Simulation summary

RbKSe (space group F-43m, #216) by TASK → effective mass of electrons 0.41 mₑ
NaInW2O8 (space group P-3m1, #164) by HLE17 (remark: doubtful) → effective mass of electrons 2.59 mₑ
Ca2ScNbO6 (space group Fm-3m, #225) by DFT (r2SCAN) → effective mass of electrons 0.61 mₑ
Na3Sr3P2Sb (space group P-62m, #189) by hybrid DFT (HSE06) → effective mass of electrons 0.20 mₑ
Zn2Ge2P3Sb (space group C2) by DFT-PBEsol (remark: doubtful) → effective mass of electrons 0.09 mₑ
LuNa2GaS4 (space group I-4, #82) by DFT-PBEsol → effective mass of electrons 0.72 mₑ
ZrGeO4 (space group I-4m2, #119) by DFT-PBEsol → effective mass of electrons 0.60 mₑ
La3YO8 (space group Cm) by DFT (r2SCAN) → effective mass of electrons 1.40 mₑ
LaAgOSe (space group P4/nmm, #129) by DFT (r2SCAN) → effective mass of electrons 0.29 mₑ
Mg2PtO4 (space group Pbam, #55) by DFT-PBEsol → effective mass of electrons 0.84 mₑ
Sr3AsIBr2 (space group P4/mmm) by hybrid DFT (HSE06) → effective mass of electrons 0.36 mₑ
SbInO3 (space group Pnma) by hybrid DFT (HSE06) → effective mass of electrons 0.67 mₑ
rock-salt SrO (space group Fm-3m, #225), at 12 GPa by DFT-PBEsol → effective mass of electrons 0.47 mₑ [experiment: SrO (Fm-3m) at ambient pressure: electron mass = 0.77 m_e (polaron, Hall mobility)]
Mg2CdZnSe4 (space group Amm2) by r2SCAN+rVV10 → effective mass of electrons 0.17 mₑ
AlPOTe3 (space group P1, #1) by DFT (r2SCAN) → effective mass of electrons 0.62 mₑ
ScBiSe3 (space group P21/m) by DFT (r2SCAN) → effective mass of electrons 0.65 mₑ
Be2Ge2P3Sb (space group C2, #5) by DFT (r2SCAN) → effective mass of electrons 0.34 mₑ
Mg4P2O (space group I4/mmm, #139) by TPSS → effective mass of electrons 0.32 mₑ
TaRuP (space group F-43m, #216) by DFT (r2SCAN) → effective mass of electrons 0.30 mₑ
Ag2PbSe2O8 (space group R-3m) by DFT-PBEsol → effective mass of electrons 0.48 mₑ
Cd2HgZnS4 (space group R3m, #160) by DFT (r2SCAN) → effective mass of electrons 0.13 mₑ
K2Li4LaAcAs4 (space group C2/m, #12) by DFT-PBEsol (remark: doubtful) → effective mass of electrons 0.76 mₑ
KLiBe2Bi2 (space group P-3m1, #164) by DFT (r2SCAN) (remark: doubtful) → effective mass of electrons 0.17 mₑ
Na2ScSbS4 (space group P2/m, #10) by revTPSS → effective mass of electrons 0.86 mₑ
ZnSnO3 (space group C2/m, #12) by MVS → effective mass of electrons 0.26 mₑ
MgAl2Te4 (space group P4/nbm, #125) by DFT (r2SCAN) → effective mass of electrons 0.14 mₑ
B4P2AsSb (space group P3m1) by hybrid DFT (HSE06) → effective mass of electrons 0.33 mₑ
Al2WO6 (space group P-31m, #162) by DFT (r2SCAN) → effective mass of electrons 1.72 mₑ
BaBi2O6 (space group P-31m, #162) by DFT (r2SCAN) → effective mass of electrons 0.46 mₑ
Sc2Se3 (space group R-3c) by DFT-PBEsol → effective mass of electrons 1.00 mₑ
BaCdO2 (space group P3_121, #152) by hybrid DFT (HSE06) → effective mass of electrons 0.41 mₑ
ScGaAl2N4 (space group Cm) by DFT (LDA) → effective mass of electrons 0.30 mₑ